Simulation summary

ordered Hg$_{0.2}$Zn$_{0.8}$S (I-4, no. 82), neutral vacant S site (Vac$_{S}$) (next to 1 Hg and 3 Zn), 30 atoms per supercell, pure elements as reference
functional: GGA-PBEsol
E$_f$: 2.34 eV

Mg$_2$CaS$_3$ (Immm, no. 71), neutral vacant Ca site (Vac$_{Ca}$), 30 atoms per supercell, pure elements as reference
functional: r²SCAN+rVV10
E$_f$: 7.69 eV

KLaTi2O6 (C2/m), neutral O vacancy (4-fold site), 30-atom cell, from the pure elements
functional: GGA-PBEsol
E$_f$: 5.88 eV

Pd$_2$RhY$_3$Mg$_3$ (P31m, no. 157), neutral Mg interstitial (Mg$_{i}$), 27 atoms per supercell, pure elements as reference
functional: r²SCAN
E$_f$: 2.74 eV

InSc$_2$N$_3$ (P4/mmm, no. 123), neutral vacant N site (Vac$_{N}$) (next to 4 In and 2 Sc), 48 atoms per supercell, pure elements as reference
functional: r²SCAN+D3(BJ)-ATM
E$_f$: 2.13 eV

ordered Cd$_{0.75}$Zn$_{0.25}$S (R3m, no. 160), neutral vacant Cd site (Vac$_{Cd}$) (site 1 of 3), 32 atoms per supercell, pure elements as reference
functional: HSE
remark: doubtful: it includes the strain energy of another functional's geometry
E$_f$: 4.83 eV

Ag$_2$Ti$_3$ (I4/mmm, no. 139), neutral antisite Ti on the Ag sublattice (Ti$_{Ag}$), supercell of 25 atoms, under silver-rich conditions
functional: mBEEF
remark: doubtful: it includes the strain energy of another functional's geometry
E$_f$: 0.89 eV

Mg2Zr4CN (P-3m1), neutral N-on-C antisite, 32-atom cell, from the pure elements
functional: DFT-LDA
remark: doubtful: it includes the strain energy of another functional's geometry
E$_f$: -2.63 eV

ZnCd$_2$SSe$_2$ (Pm, no. 6), neutral vacant Zn site (Vac$_{Zn}$) (next to 2 S and 2 Se), 48 atoms per supercell, pure elements as reference
functional: AM05
remark: doubtful: it includes the strain energy of another functional's geometry
E$_f$: 3.26 eV

GaIn$_5$P$_2$Sb$_4$ (Pmm2, no. 25), neutral antisite Ga on the P sublattice (Ga$_{P}$) (next to 2 Ga and 2 In), 24 atoms per supercell, pure elements as reference
functional: GGA-PBEsol
E$_f$: 1.02 eV

ordered PtS$_{0.8}$Se$_{1.2}$ (P-3m1, no. 164), neutral Pt interstitial (Pt$_{i}$), 60 atoms per supercell, pure elements as reference
functional: rVV10
E$_f$: 1.55 eV

AcHgO6I (P312), neutral Cu interstitial, 27-atom cell, from the pure elements
functional: HSE
remark: doubtful: it includes the strain energy of another functional's geometry
E$_f$: 2.76 eV